| crystal | space group | system | theory | remark | substitutional energy [eV] |
|---|---|---|---|---|---|
| monoclinic Ga5P2As2Sb | C2 | substitutional In on the Ga site (next to 2 As and 2 P), 1 of 15 replaced | PET-MAD-S 1.6 (machine-learned potential) | - | 0.2 |
| Hf4CuGaC2 | P-6m2 | Li substituting for Cu, 1 in 4 | MS0 | doubtful: it includes the strain energy of another functional's geometry | 0.6 |
| orthorhombic Cu2SiS3 | Cmc2_1 | substitutional Bi on the Si site, 1 of 6 replaced | DFT-PBEsol | - | 2.1 |
| monoclinic tantalum niobium molybdenum sulfide (Ta3NbMoS10) | Cm | substitutional Se on the S site (site 7 of 10), 1 of 30 replaced | r2SCAN+D3(BJ) | - | 0.6 |
| HfVS2Se2 | - | Cr substituting for V in a sheet, 1 in 6 | SevenNet-0 (machine-learned potential) | - | 0.5 |
| B2 IrAl | Pm-3m | substitutional Co on the Al site, 1 of 16 replaced | PET-OMat-S (machine-learned potential) | - | 2.1 |
| monoclinic La8CoCu2 intermetallic | C2/m | substitutional Cd on the Cu site, 1 of 6 replaced | DFT-HSE06 | - | 0.0 |
| La2TiRh4Si3 | C222 | Pb substituting for Si (4-fold site), 1 in 9 | rev-vdW-DF2 | doubtful: it includes the strain energy of another functional's geometry | 1.8 |
| tetragonal Pt12GaSn3 intermetallic | P4/mmm | substitutional Au on the Pt site (site 2 of 5), 1 of 24 replaced | TM | doubtful: it includes the strain energy of another functional's geometry | 0.7 |
| rhombohedral AgCu intermetallic | R-3m | substitutional Ir on the Cu site, 1 of 16 replaced | vdW-DF | doubtful: it includes the strain energy of another functional's geometry | 0.6 |
| orthorhombic KMgTlSiTe4 | I222 | substitutional P on the Te site, 1 of 16 replaced | PET-OMat-S (machine-learned potential) | - | 1.3 |
| orthorhombic niobium tungsten molybdenum sulfide (NbW2MoS8) | Pmm2 | substitutional Bi on the W site (site 2 of 2), 1 of 4 replaced | DFT (LDA) | doubtful: it includes the strain energy of another functional's geometry | 5.9 |